DFT results

Ca2ScCAs (Pnma)
functional: r2SCAN+rVV10
calculated minimum direct energy gap: 0.42 eV

FeSe4V2 (Cm)
functional: r²SCAN
V/N: 19.2 Å³ per atom

ordered CaSb0.5As0.5 (P2_12_12_1)
functional: r²SCAN
V/N: 29.6 Å³ per atom

SnO2 (P2/m)
functional: HSE06
formation energy: -1.47 eV/atom
measured: SnO2 (tetragonal, P42/mnm): formation enthalpy -577.6 kJ/mol (298.15 K)